{"compound": "tetragonal GeO2", "system": "Hg on the Ge site (HgGe), charge -1, spin 1/2, about D2h symmetry, nucleus: O with 2 Ge at 1.78 Å and 1 Hg at 2.15 Å, 2.15 Å from the atom with the most spin, mean of 2 alike", "method": "PBEsol on HSE06 geometries", "isotropic ¹⁷O hyperfine coupling a [MHz]": 8.50, "axial ¹⁷O hyperfine coupling b (A∥ = a + 2b) [MHz]": -0.01, "quadrupole coupling eQVzz/h of ¹⁷O [MHz]": 6.74, "net spin on the atom (in its Voronoi cell) [electrons]": -0.004}
{"compound": "monoclinic ZrO2", "system": "La-Sc pair (LaZr–ScZr), charge -1, spin 1/2, about C1 symmetry, nucleus: O with 1 O at 2.12 Å, 3 Zr at 2.18 to 2.21 Å and 1 Sc at 2.66 Å, 2.12 Å from the atom with the most spin", "method": "PBEsol on HSE06 geometries", "remark": "this charge is never the stable one", "isotropic ¹⁷O hyperfine coupling a [MHz]": -55.0, "axial ¹⁷O hyperfine coupling b (A∥ = a + 2b) [MHz]": -66.8, "quadrupole coupling eQVzz/h of ¹⁷O [MHz]": -5.95, "net spin on the atom (in its Voronoi cell) [electrons]": 0.426}
{"compound": "ferroelectric orthorhombic HfO2", "system": "Mg-Sc pair (MgHf–ScHf), charge 0, spin 1/2, about C1 symmetry, nucleus: O with 2 Hf at 2.05 to 2.07 Å and 1 Sc at 2.16 Å, 2.67 Å from the atom with the most spin", "method": "DFT-HSE06", "remark": "a lower, rearranged state exists; the electron may be partly the host's own", "isotropic ¹⁷O hyperfine coupling a [MHz]": -7.24, "axial ¹⁷O hyperfine coupling b (A∥ = a + 2b) [MHz]": -8.32, "quadrupole coupling eQVzz/h of ¹⁷O [MHz]": 0.75, "field-gradient asymmetry η": 0.06, "net spin on the atom (in its Voronoi cell) [electrons]": 0.046, "net s spin on the atom (in its PAW sphere) [electrons]": 0.001}
{"compound": "sapphire (Al2O3)", "system": "Hf-vacancy pair (HfAl–VAl), charge +1, spin 3/2, about C1 symmetry, nucleus: O with 4 Al at 1.88 to 2.05 Å, 5.12 Å from the atom with the most spin", "method": "DD-PBE0 on HSE06 geometries", "remark": "the ground state is unsure", "isotropic ¹⁷O hyperfine coupling a [MHz]": -11.3, "axial ¹⁷O hyperfine coupling b (A∥ = a + 2b) [MHz]": -10.2, "quadrupole coupling eQVzz/h of ¹⁷O [MHz]": -1.27, "net spin on the atom (in its Voronoi cell) [electrons]": 0.173}
{"compound": "HfSiO4", "space_group": "I41/amd", "system": "N-Si pair (NO–SiHf), charge 0, spin 1/2, about Cs symmetry, nucleus: O with 1 Si at 1.59 Å and 1 Hf at 1.99 Å, 2.83 Å from the atom with the most spin, mean of 2 alike", "method": "PBEsol on HSE06 geometries", "isotropic ¹⁷O hyperfine coupling a [MHz]": -2.00, "axial ¹⁷O hyperfine coupling b (A∥ = a + 2b) [MHz]": -2.79, "quadrupole coupling eQVzz/h of ¹⁷O [MHz]": -3.26, "net spin on the atom (in its Voronoi cell) [electrons]": 0.015}
{"compound": "wurtzite ZnO", "system": "Cu-Ga pair (CuZn–GaZn), charge +1, spin 1/2, about C1 symmetry, nucleus: O with 4 Zn at 1.97 to 1.98 Å, 4.97 Å from the atom with the most spin", "method": "DFT-HSE06", "isotropic ¹⁷O hyperfine coupling a [MHz]": -1.27, "axial ¹⁷O hyperfine coupling b (A∥ = a + 2b) [MHz]": -0.57, "quadrupole coupling eQVzz/h of ¹⁷O [MHz]": -0.44, "field-gradient asymmetry η": 0.47, "net spin on the atom (in its Voronoi cell) [electrons]": 0.003, "net p spin on the atom (in its PAW sphere) [electrons]": 0.002}
{"compound": "tetragonal SrTiO3", "space_group": "I4/mcm", "system": "Re on the Ti site (ReTi), charge +2, spin 1/2, about C1 symmetry, nucleus: O with 1 Re at 1.95 Å, 1 Ti at 2.02 Å and 2 Sr at 2.72 to 2.74 Å, 1.95 Å from the atom with the most spin", "method": "r2SCAN on HSE06 geometries", "remark": "some of the distortion may be the host's own; in a test radical the isotropic part was over 25% off the all-electron value", "isotropic ¹⁷O hyperfine coupling a [MHz]": -7.05, "axial ¹⁷O hyperfine coupling b (A∥ = a + 2b) [MHz]": -9.64}
{"compound": "InGaZnO4", "space_group": "P2/m", "system": "Li-Li pair (LiZn–LiZn), Ga and Zn ordered in rows, charge -1, spin 1/2, about Cs symmetry, nucleus: O with 1 Li at 1.95 Å and 3 In at 2.12 to 2.14 Å, 2.87 Å from the atom with the most spin, mean of 2 alike", "method": "DFT-HSE06", "isotropic ¹⁷O hyperfine coupling a [MHz]": -4.52, "axial ¹⁷O hyperfine coupling b (A∥ = a + 2b) [MHz]": -4.02, "quadrupole coupling eQVzz/h of ¹⁷O [MHz]": 2.83, "field-gradient asymmetry η": 0.12, "net spin on the atom (in its Voronoi cell) [electrons]": 0.021, "net s spin on the atom (in its PAW sphere) [electrons]": 0.001}